1. gaseous [Ca(OMe)2]2: PBE0-D3(BJ) shortest center-to-ligand Ca-O distance 2.017 angstrom, r_max(Ca–O), central atom to ligand 2.231 angstrom, partial charge on the central Ca from IAO population analysis 1.86 e, central-atom Ca charge from Bader charge analysis 1.62 e, M–M distance, where M is the central atom 3.372 angstrom